Simulation summary

bare RuAl(110), ordered monolayer of the thiol C2H6S (R-SH → RS* + ½ H2, R = ethyl), 3.99 molecules per nm², 1 per cell by rev-vdW-DF2 (remark: this kind of calculation missed its lab check; r2SCAN+rVV10's magnetism here may be an artefact) => monolayer thickness (top atom of the uncoated surface to top atom of the molecules, excluding H) 3.9 Å
interstitial O near the interface of SiO2 on Si0.5Ge0.5(001) strained to Si, within amorphous SiO2, 2.4 Å off interface 1, attached to 2 Si in charge state q = 0, to 2 Si in charge state q = -2 by HISS (remark: one site in one model; includes a wider rearrangement of the stack; the defect moves or rebonds away from this site; not converged with the cell's size; its depth differs with its charge; the same calculation in HSE06 missed its lab check) => effective correlation energy U for defect charge q = -1 -1.08 eV
SiH3N(CH3)2 adsorbed on Ru/Si-terminated CsCl-type RuSi(110) precovered with 6.2 CO per nm², slab cell with a surface area of 0.97 nm² by optB88-vdW//rev-vdW-DF2 (remark: the same calculation in rev-vdW-DF2 missed its lab check on clean surfaces; the surface itself rearranges; an adsorbed state may be short-lived; it may split as it lands) => change in E_ads with respect to the pristine surface (positive = less strongly bound) 0.56 eV
interstitial Ni in amorphous HfSiO4, total charge +1, EF halfway between the band edges, sample mean over cells with the metal at each cell's lowest-energy site by DD-PBE0 on r²SCAN geometries (remark: not checked against measurements; a learned potential made the glass) => insertion energy relative to an isolated Ni atom -3.27 eV
magnesium monoxide, Ga–Na defect pair (Ga_{Mg}–Na_{Mg}), defect charge -1, electron spin 1/2, point symmetry close to C_2v by r²SCAN on HSE06 geometries (remark: this charge is never the stable one) => total spin population on the Ga atoms 0.38 electrons, total spin population on the Mg atoms 0.10 electrons, total spin population on the Na atoms 0.00 electrons, total spin population on the O atoms 0.51 electrons
the reaction HCO* → CH* + O* on Al-terminated NiAl(100) by rev-vdW-DF2 (remark: this method missed its lab check) => activation energy from the adsorbed reactant 0.44 eV
Ni-for-Sc substitution at the Σ3 (112)[1-10] STGB of L1₂-ordered Al3Sc, solute concentration per unit boundary area: 1.22 nm⁻² by r²SCAN + Landauer transport (remark: this method missed its lab check on pure metals' clean boundaries; may not be converged) => solute-induced increase in specific grain boundary resistance 0.23 fΩ m², resistance–area product (RA) 2.01 fΩ m², mean electron reflection probability 53.0 %, areal Landauer conductance 0.2639 ×10¹⁵ S/m²
an O vacancy near the interface of HfSiO4 on Si(001), 0.4 Å into the amorphous HfSiO4 from interface 1, the upper (001) face of Si against HfSiO4, total charge 0, reaction: the O vacancy + H2 → 2 H on its cations by r²SCAN+rVV10 + transition-state theory with a kT/h prefactor (remark: one path at one site in one model; not checked against measurements) => log10 kf (kf in s⁻¹, ZPE-corrected) at 125 °C 4.2, log10 kf (kf in s⁻¹, ZPE-corrected) at 400 °C 8.0, decadic logarithm of the ZPVE-corrected rate constant of the reverse reaction in s⁻¹ at 125 °C 1.3, decadic logarithm of the ZPVE-corrected rate constant of the reverse reaction in s⁻¹ at 400 °C 6.3
Ca-Nb codoped zincblende GaN with 8.33% and 4.17% of the cations replaced, respectively, stress-free, Ga42Ca4Nb2N48 SQS supercell, one configuration by HSE06 on r²SCAN+rVV10 geometries (remark: not checked against measurements) => valence band offset relative to the wurtzite phase (anion-aligned) 0.34 eV, CBO with respect to the wurtzite phase (anion-aligned, positive if higher than in wurtzite) -0.21 eV
amorphous In-Ga oxide (In:Ga = 1:2), In atom (neighbours O at 2.02, 2.10, 2.10 and 2.55 Å; H at 1.84 Å; nearest metal Ga at 2.99 Å; 1.84 Å from the defect) at an O vacancy holding one H (charge 0; as H on metal; the missing O was bonded to 2 In and 2 Ga; nearest metals Ga at 1.8 Å, In at 2.0 Å, In at 2.3 Å, Ga at 2.5 Å and Ga at 3.7 Å) by r²SCAN (remark: a learned potential made the glass; it may ionize in a larger cell; this form is never the stable one in HSE06) => local s spin magnetization inside the PAW sphere 0.008 electrons, α minus β p-electron population in the atom's PAW sphere 0.016 electrons, atomic d spin population ρd within the PAW radius 0.004 electrons
hydroxylated m-HfO2(-111) surface (OH coverage: 2.3 nm⁻² terminal, 2.3 nm⁻² bridging), band of the antisymmetric N-C stretch of CH3 bonded to N (one mode per cell) at the reacting site after the step O-H* + SiMe2(NMe2)2 → O-SiMe2(NMe2)* + HNMe2, 1.3 nm² per periodic cell by GGA-PBEsol (remark: not checked against measurements; the product may have lower forms; rough, from few k-points) => IR band intensity per simulation cell (sum over both field directions parallel to the surface) 17 km/mol
GaN(10-10) surface without adsorbates, reaction N2H4 → NHNH2* + H* (dissociative adsorption), in-plane supercell area 0.99 nm² by RPBE//r²SCAN+rVV10 (remark: r2SCAN+rVV10 missed its lab check on barriers) => Ea (relative to the adsorbed state) 0.13 eV, apparent activation energy (TS relative to the separated reactants) -1.06 eV, energy barrier of the reverse step 0.59 eV
tantalum monophosphide (I41md, tetragonal), free-standing 1.14 nm thick (001) film, asymmetric slab of 8 atomic layers, ordered H adlayer (9 atoms/nm²) on the Ta-terminated top surface, T = 300 K, transport along the higher-conductance in-plane <100> direction, projected onto atomic spheres by r²SCAN => fraction of the ballistic conductance carried by layer 6 from the top (P) 1.9 %, fraction of the ballistic conductance carried by layer 7 from the top (Ta) 12.0 %, fraction of the ballistic conductance carried by layer 8 from the top (P) 6.5 %
m-HfO2 (P21/c) with 3.12% S on the anion sublattice, σ = 0, Hf32O62S2 supercell by DFT-LDA (remark: not checked against measurements) => smallest pseudocubic lattice constant 5.063 Å, intermediate-length cell edge in the pseudocubic setting 5.171 Å, pseudocubic long-axis length 5.198 Å
intermediate of the gas-phase reaction Hf(CH3O)3Cp + Si(OH)3(Si(OH)3) → Hf(Si(OH)3)(CH3O)2Cp + Si(OH)3(OCH3), singlet, whose only reacting bonds are the old Hf-O and the new Si-O; second reactant: a molecular model of an oxygen vacancy, which is an Si-Si bond; surface modeled: silica by ωB97X-D3(BJ) => S_rel (298 K, 1 bar, separated reactants as zero) -256.1 J/(mol K), Hf···O separation in the shorter of the additional bonds joining the reactants 2.26 Å, Mayer BO (Hf-O, shorter additional reactant–reactant bond) 0.48, Hf···O separation in the longer of the additional bonds joining the reactants 2.35 Å, Mayer bond order of the longer additional Hf-O bond between the two reactants 0.37, Hirshfeld partial charge summed over the first reactant's atoms 0.12 e
third intermediate, H2F3⁻(aq) cleavage of Si-N in Si(NH2)F2-NHSiH3 (Si₃N₄ cluster), 3 further explicit waters, etchant at 1 mol/L, associative path; at this point: adduct by ωB97M-V/SMD//B3LYP-D4 => Wiberg bond order (WBO) of the silicon–nitrogen bond to the leaving group 0.68, IAO atomic charge at the Si centre 1.89 e, charge of the departing N atom in the intrinsic atomic orbital basis -1.19 e, Si-O Wiberg bond order (new bond) 0.39
F-terminated m-ZrO2(-111) (18.0 F nm⁻²), reaction Zr* + F* + H(Me2amd)(g) → Zr(Me2amd)* + HF(g) (Me2amd = N,N'-dimethylacetamidinate) at a top Zr atom (originally bonded to 6 F; already out on the surface, 6.4 Å from its lattice site), 1.33 nm² cell of a rebuilt version of the surface by RPBE//r²SCAN+rVV10 (remark: not checked against measurements; includes a rearrangement of the surface; the surface has many rebuilt forms, and lower ones may exist; the surface is metastable, as it has a lower form) => ΔE_rxn for the ligand-uptake step 1.15 eV
gaseous MoOF2, name: difluorooxomolybdenum by binary-encounter-Bethe (BEB) theory on G0W0 levels//ωB97X-D3(BJ) (remark: not checked against measurements) => ⟨σ_ion v⟩ for Maxwellian electrons at kT_e = 2 eV 1e-16 m³/s, ⟨σ_ion v⟩ for Maxwellian electrons at kT_e = 3 eV 9.6e-16 m³/s, ⟨σ_ion v⟩ for Maxwellian electrons at kT_e = 5 eV 7.4e-15 m³/s, ⟨σ_ion v⟩ for Maxwellian electrons at kT_e = 10 eV 4.5e-14 m³/s
initially bare GaAs(110), after adsorbing 5.9 Br per nm², reaction Br(g) → Br(surface), 1.35 nm² cell by rev-vdW-DF2//r²SCAN+rVV10 (remark: r2SCAN+rVV10 missed its lab check on metals; a rebuilt layer, which a real surface needn't reach) => mean reaction energy between zero coverage and this coverage -2.80 eV
clean diamond(001)-2×1, neutral N atom on C's site, in-plane supercell area 1.01 nm² by HSE06-D3(BJ)//r²SCAN+rVV10 (remark: r2SCAN+rVV10 missed its lab check; a carrier lies partly on the slab's underside; a structure isn't fully relaxed; includes a rearrangement of the surface; its electronic state is in doubt; the reference's carrier lies at the surface, so it depends on that one's depth) => E_seg, 9th → 3rd layer, under a dimer row (negative if favorable) -2.34 eV
a-InGaZnO (In:Ga:Zn = 3:1:2), In atom (neighbours O at 2.10, 2.20, 2.23, 2.24 and 2.25 Å; H at 1.96 Å; nearest metal Zn at 3.08 Å; 1.96 Å from the defect) at an O vacancy with one H 4.4 Å away (charge -1; as H on metal; the missing O was bonded to 3 In; the metals nearest to the vacant site are In at 1.5 Å, In at 2.2 Å, Ga at 2.5 Å, In at 2.7 Å and In at 3.5 Å) by r²SCAN ΔSCF (remark: not checked against measurements; a learned potential made the glass; it may ionize in a larger cell; metals trap two of the electrons, and in HSE06 such forms are almost never as stable as charge +1; includes a lasting rearrangement of the glass; without the cell's charged background, about 0.2 eV higher per unit of positive charge) => In 3d core-level binding energy shift relative to the In average in the defect-free film -0.08 eV
aqueous Al-Sb scission with HBr as the etching species (AlCl2(H2O)-SbH2 cluster for AlSb), extra explicit H2O: 3, etchant: 1 mol/L, preassociated, pathway: direct, no adduct by r²SCAN-D4/SMD//B3LYP-D4 (remark: this method missed its lab check; the metal has fewer neighbors than in many solids, so may react far more easily than its film; the metal may hold too few waters; ωB97M-V's barriers on metals are below measured ones) => free energy of activation ΔG_act (25 °C, max. rise from reactants or any prior minimum) 54.2 kJ mol⁻¹, common logarithm of the transition-state theory (TST) rate per bond per second with 1 molar pre-associated etchant at 25 °C 3.3
SiF2I2* → SiF2I* + I* on the Si-terminated Mo5Si3(110) surface by RPBE//rev-vdW-DF2 (remark: the reactant is unbound in this method, so this means little) => activation energy from the adsorbed reactant 0.18 eV
P21/c ZrO2 with 6.25% of the cations replaced by La, charge-balanced by O vacancies at 1.56% site concentration, film constrained in plane to the (111) net of the polar phase, biaxially strained by +1%, own lowest-energy orientation, alloy modeled by one Zr30La2O63 SQS by r²SCAN+rVV10 (remark: not checked against measurements) => energy relative to the polar orthorhombic Pca2_1 film 28.7 meV per formula unit